First-principles data

SiO2/Si(110) interface, O atom (bonded to 2 Si at 1.61 to 1.65 Å with an angle of 152°; 3.4 Å from the defect's centre; 0.4 Å into the amorphous SiO2 from the interface) at interstitial O (charge 0; 0.7 Å into the Si from the interface) in a stack / r2SCAN ΔSCF on HSE06 geometries (remark: atoms' shifts narrowly missed their lab check; one small model of the interface) / O 1s binding energy shift with respect to the same atom without the defect -0.06 eV
gaseous RhHCl2(CO)3 / ωB97X-D3(BJ) / electric dipole moment 1.43 D
H interstitial in amorphous In-W-Zn-O (In:W:Zn = 3:1:2), -1 charge, hydroxyl H on an O linked to Zn at 2.00, 2.13 Å and W at 2.27 Å, next O at 1.68 Å from H / r2SCAN (remark: a learned potential made the glass; this method's wavenumbers just missed their lab check) / O-H stretching frequency in the harmonic approximation 3215 cm-1 / d(O–H) 0.987 Å / net Bader charge of H 0.61 e
alpha-quartz silica, complex formed by germanium replacing silicon and magnesium replacing silicon, charge -1, spin 1/2, about C1 symmetry, nucleus: Si with 4 O at 1.61 to 1.62 Å, 5.78 Å from the atom with the most spin / PBEsol on HSE06 geometries (remark: HSE06, which gave the structure, may spread the hole too far; the isotropic part lacks core polarization) / A_iso(²⁹Si) 1.25 MHz / anisotropic ²⁹Si hyperfine constant b (A∥ = a + 2b) -0.25 MHz
gallium phosphide (GaP), lithium interstitial defect, chemical potentials referenced to the elemental phases / HSE06 (remark: a lower state may be missing; not checked against measurements) / energy of defect formation with the Fermi level at the gap centre -0.07 eV / favored charge state for the Fermi level at the gap center 1 e / defect formation energy of the +1 charge state for EF at the valence band edge -1.20 eV
gas-phase dissociation SiCl3(hmds) → SiCl2(hmds) + Cl, hmds: bis(trimethylsilyl)amido / r2SCAN-D4//ωB97X-D3(BJ) (remark: not checked against measurements) / bond dissociation energy at 0 K 4.49 eV
Ge(111) with one H bonded to every outermost Ge atom, etch step I2(g) → I (on its neighbour I) + I (on the site's own Ge), with the surface's Ge-I parted (the first reaction of I2 near the Ge-Ge back bond of (*Ge)GeI3; once the site has reacted with 2 HI), 1.25 nm² surface cell / HSE06-D3(BJ)//r2SCAN+rVV10 (remark: not checked against measurements) / binding energy of the reactant on the surface before reaction (negative if bound) -0.83 eV / reaction energy relative to the separated reactants -0.79 eV
H interstitial in amorphous In-Sn-Zn-O (In:Sn:Zn = 3:1:2), avg. over sites / HSE06 + transition-state theory with r2SCAN prefactors (remark: a learned potential made the glass; not checked against measurements; in r2SCAN it would probably ionise first at some sites; a larger cell would probably lower r2SCAN's barrier at some sites) / common logarithm of the jump frequency in s⁻¹ for the lowest-barrier H migration step among metal cations, charge state -1, at 100 °C 2.6 / common logarithm of the jump frequency in s⁻¹ for the lowest-barrier H migration step among metal cations, charge state -1, at 250 °C 5.6
RhF6* → RhF5* + F* on Rh(111) precovered with 9.9 H/nm², surface cell area 1.01 nm² / RPBE//rev-vdW-DF2 (remark: any barrier to entering the layer is left out) / transition-state energy referenced to the vapor-phase reactant -2.11 eV
(2×2) reconstruction of clean GaAs(111)A, reaction AsH2C(CH3)3(g) → AsHC(CH3)3* + H* (dissociative adsorption; AsHC(CH3)3 goes to the Ga atom and H to the As atom) at two bonded surface atoms (bare Ga and bare As), 1.66 nm² surface cell / r2SCAN+rVV10 (remark: not checked against measurements) / pre-reaction adsorption energy, negative when bound -0.76 eV / reaction energy from separated reactants to product -0.62 eV
Al(CH3)2* + CuI* → Al(CH3)2I* + Cu* over Al/Cu-terminated η2-CuAl(001), axes labelled so that b < c < a / optB88-vdW//rev-vdW-DF2 (remark: this method puts whole depositions too far uphill) / reaction energy for separately adsorbed reactants and products 0.19 eV
(OH + H)/Si0.5Ge0.5(100) (Si–OH and Ge–H on each dimer, alternate sides of the row), surface Si atom (bonded to O, Si and Ge, and to C of the adsorbate; 1.5 Å below the adsorbate-free surface's top heavy atom) beside reacted CO (inserted into a surface Ge-Si bond), coverage = 0.82/nm2 / HSE06 ΔSCF on r2SCAN+rVV10 geometries (remark: one random arrangement of the alloy; other products may be lower) / BE(Si 2p3/2) relative to E_vac of the surface prior to adsorption (single-line experimental calibration) 104.58 eV / Si 2p3/2 CLS relative to the substrate component 0.85 eV
WOCl4 on unpassivated CoSi2(111), Si-Co-Si trilayer-terminated, coverage 0.91 per nm², reacted: split into WOCl2 (on Co and Si), Cl (on Si) and Cl (on Co and Si), 2 W-Cl bonds opened / rev-vdW-DF2 (remark: not checked against measurements; other products may be lower) / reactive chemisorption energy, gas-phase reference (negative = exothermic) -3.28 eV
Cl interstitial in amorphous In-Ga-Zn-O (In:Ga:Zn = 1:3:2), where the charge -1 state is a chloride ion with Cl bound to one Ga at 2.35 Å and another at 2.55 Å, Fermi energy at the conduction band edge, relative to half a Cl2 molecule / r2SCAN (remark: a learned potential made the glass; not checked against measurements; one site in one model; includes a lasting rearrangement of the glass) / ΔEf (charge -1) -1.25 eV
reaction Ir(CH2CHCHCH2)(Cp)* → Ir(CH2CHCHCH2)* + (Cp)* on Ir(211) / harmonic transition-state theory on rev-vdW-DF2 (remark: this method missed its lab check on barriers; DFT didn't follow the whole path) / lg(k_fwd/s⁻¹) at 200 °C 12.3 / lg(k_fwd/s⁻¹) at 300 °C 12.4 / lg(k_fwd/s⁻¹) at 400 °C 12.4 / common logarithm of the rate constant of the back reaction in s⁻¹ per site, at 300 °C and unit coverages -3.9
non-crystalline In–Ga–Zn oxide with [In]:[Ga]:[Zn] = 5:1:6, O atom (bonded to 1 In, 1 Ga and 1 Zn; 2.80 Å from the defect) at interstitial H (charge -1; as H on metal; nearest metals In at 1.8 Å, Ga at 2.2 Å, Zn at 2.6 Å, Zn at 2.7 Å and Ga at 2.9 Å) / HSE06 on r2SCAN geometries (remark: such values missed their lab check; a learned potential made the glass; usually not the lowest form at this charge; the sign means little, as η is near 1) / ¹⁷O quadrupolar coupling constant C_Q -5.09 MHz
one Sc atom in Nb(110) (substitutional site, top surface layer) / r2SCAN+rVV10 on rescaled rev-vdW-DF2 geometries (remark: the same calculation in rev-vdW-DF2 missed its lab check on pure metals) / formation energy of substitutional Sc on the Nb site (referenced to the elemental solids) -0.34 eV / segregation energy relative to the equivalent site 4.6 Å below the surface (negative if this site is favored) -1.01 eV
bilayer of MoSiGeN4 (N-Si-N-Mo-N-Ge-N from the bottom) midway between AbBcBbA BaAcAaB and AbBcBbA CbBaBbC stacking, stacking listed bottom to top, anions in uppercase / optB86b-vdW (remark: not checked against measurements) / energy relative to AbBcBbA BaAcAaB stacking 33.48 meV per unit cell / distance from the top atomic plane of the lower layer to the bottom atomic plane of the upper layer 3.023 Å / electrostatic potential difference (vacuum above minus vacuum below) -1059.5 mV
dissociation of adsorbed N2O into adsorbed NO and N on CH2CHCH2-precovered Ru(0001) (2.9 CH2CHCH2 per nm²), surface cell area 1.02 nm² / rev-vdW-DF2 (remark: this method missed its lab check on clean surfaces' barriers; the clean surface's value is doubtful) / difference in gas-referenced transition-state energy between the covered and clean surfaces (covered − clean) -0.23 eV
hydroxylated m-HfO2(-111) with terminal and bridging OH coverages of 2.3 and 2.3 nm⁻², surface Hf atom (bonded to 6 O, and to O of the adsorbate; 1.5 Å below the adsorbate-free surface's top heavy atom; one of 2 alike) beside intact adsorbed Hf(OtBu)4, coverage = 0.57/nm2 / PBEsol ΔSCF on r2SCAN+rVV10 geometries (remark: its lab check passed, but had no case like this; its calibration, in a metal, may not carry over; less sure for a transition metal in a compound) / BE(Hf 4f7/2) relative to E_vac of the surface prior to adsorption (single-line experimental calibration) 20.95 eV
second intermediate that forms as the H2F3⁻ ion splits the Si–N bond of an aqueous Si(NHSiH3)(NH2)2-NH2 cluster used to model Si3N4, 3 further explicit waters, etchant at 1 mol/L, associative path; at this point: adduct / ωB97M-V/SMD//B3LYP-D4 / Wiberg bond index (WBI) for the Si-N bond to the departing group 0.42 / IAO partial charge of the central Si 1.76 e / IAO charge on the leaving N -0.77 e / new-bond Si–F Wiberg index 0.47
clean TiN(100) surface after addition of 8.4 H/nm², recoil ejection of TiH from the surface, TiH launched outward along the surface normal with 8.8 eV, all its atoms moving at one velocity, 4 Ti-N and 1 Ti-H surface bonds, Ti 2.78 Å below the highest atom, 0.71 nm² cell at 0 K, single run / r2SCAN molecular dynamics / sphere-integrated magnetic moment on the TiH fragment after 108.99 fs 2.08 μ_B / sphere-integrated magnetic moment on the TiH fragment after 138.99 fs 2.09 μ_B / sphere-integrated magnetic moment on the TiH fragment after 174.99 fs 2.10 μ_B / sphere-integrated magnetic moment on the TiH fragment after 216.99 fs 2.09 μ_B
gaseous BMe2(OtBu), name: (tert-butoxy)dimethylborane / binary-encounter-Bethe (BEB) theory on Hartree-Fock orbitals with an ωB97M-V threshold (remark: this method missed its lab check) / peak electron-impact TICS 19.2 Å²
HZO (HfZrO4) (Pc), complex formed by silicon replacing hafnium and tantalum replacing hafnium, polar orthorhombic phase, Hf and Zr in alternate (001) planes, charge +1, C1 symmetry, local vibrational mode: the highest of 3, mainly a stretch of O-Si / RPBE at r2SCAN's lattice (remark: its lab check passed, but had no case like this) / harm. freq. 828 cm-1